Crystal, Symmetry, System, Method, Remark, Result
TaSiC₂(112̄0) surface, No. 160, 4.8 Å slab, DFT (PBEsol), -, DOS within ~0.2 eV of E_F 0.284 states/eV per atom
PdNi2, P-3m1, -, DFT (PBE), -, DOS within ~0.2 eV of E_F 1.693 states/eV per atom; average electron speed at the Fermi level 2.491 10⁵ m/s; electron spin polarization in an energy window around E_F -77.17 %; polycrystalline shear modulus in the Voigt-Reuss-Hill approximation 75.92 GPa; Hill Young's modulus E_H 199.7 GPa; second-order elastic constant C11 295.1 GPa
Ti3Pb, -, "(0001) film, about 10 Å thick", DFT-LDA, "doubtful: a missing or small moment may come from starting with too little spin, or none", DOS within ~0.2 eV of E_F 1.560 states/eV per atom
Ti₄O₅(1 0 0) surface, No. 87, 10.0 Å slab, DFT-LDA, -, DOS within ~0.2 eV of E_F 0.380 states/eV per atom
LaRhGe3, I4mm, "(100) surface, 6.7 Å film", r2SCAN meta-GGA, -, DOS within ~0.2 eV of E_F 0.326 states/eV per atom
Mo₂N (dimolybdenum nitride), No. 166, "(101̄1) surface plane, 12.2 Å slab", DFT-LDA, -, DOS within ~0.2 eV of E_F 0.620 states/eV per atom
ordered Zr₀.₅Ti₀.₅N, No. 123, -, DFT (PBE), -, DOS within ~0.2 eV of E_F 0.424 states/eV per atom; average electron speed at the Fermi level 7.201 10⁵ m/s
Nb2W2Mo, C2/m, -, DFT (PBE), -, DOS within ~0.2 eV of E_F 0.500 states/eV per atom
K (elemental potassium), -, "(110) slab, ca. 11 Å thick, outermost potassium exchanged for magnesium", DFT (PBE), -, DOS within ~0.2 eV of E_F 0.911 states/eV per atom
HfMnGe(101̄0) surface, No. 189, 5.7 Å slab, DFT (PBEsol), -, DOS within ~0.2 eV of E_F 0.922 states/eV per atom; electron spin polarization in an energy window around E_F -39.61 %; highest spin moment of any atom 2.769 Bohr magnetons
TiNb(1 0 0) surface, No. 65, 8.2 Å slab, revPBE+SOC, -, DOS within ~0.2 eV of E_F 1.339 states/eV per atom
orthorhombic cobalt monophosphide(0 0 1) surface, -, 10.9 Å slab, DFT (PBE), -, DOS within ~0.2 eV of E_F 0.404 states/eV per atom
ZnO (zinc monoxide), -, "(101̄0) slab, ca. 11 Å thick, outermost zinc exchanged for manganese", DFT (PBE), -, DOS within ~0.2 eV of E_F 0.063 states/eV per atom; electron spin polarization in an energy window around E_F 64.49 %; highest spin moment of any atom 4.265 Bohr magnetons
heazlewoodite (trinickel disulphide), -, "(0001) surface plane, 4.7 Å slab", r2SCAN meta-GGA, -, DOS within ~0.2 eV of E_F 1.157 states/eV per atom
MoCoSi, Pnma, "(001) surface, 10.4 Å film", DFT (PBEsol), -, DOS within ~0.2 eV of E_F 0.927 states/eV per atom
WNi, P4/mmm, -, DFT (PBEsol), -, DOS within ~0.2 eV of E_F 0.906 states/eV per atom
rutile molybdenum(IV) oxide(0 0 1) surface, -, 6.3 Å slab, DFT (PBEsol), "doubtful: the cells may differ in a second way, such as a distortion that only some of them made, so their differences needn't come from the stated change", DOS within ~0.2 eV of E_F 0.322 states/eV per atom; highest spin moment of any atom 0.000 Bohr magnetons
Ni₃In₂Bi₂, No. 12, -, r2SCAN meta-GGA, -, DOS within ~0.2 eV of E_F 0.471 states/eV per atom
HfSeTe, No. 156, -, MS2, -, DOS within ~0.2 eV of E_F 0.148 states/eV per atom
FeB-type titanium monosilicide(0 1 0) surface, No. 62, 3.6 Å slab, DFT (PBE), -, DOS within ~0.2 eV of E_F 0.853 states/eV per atom
TaWGe2Si2, -, "(100) film, about 8 Å thick (on the ordered crystal's own axes)", r²SCAN+SOC, -, DOS within ~0.2 eV of E_F 0.598 states/eV per atom
Ba₂N (dibarium nitride), No. 166, "(101̄1) surface plane, 6.7 Å slab", DFT (PBEsol), -, DOS within ~0.2 eV of E_F 0.522 states/eV per atom
PtPdSi(0 1 0) surface, No. 12, 7.9 Å slab, r2SCAN meta-GGA, -, DOS within ~0.2 eV of E_F 0.513 states/eV per atom
Nb₂WMo₂, No. 166, -, r2SCAN meta-GGA, -, DOS within ~0.2 eV of E_F 0.491 states/eV per atom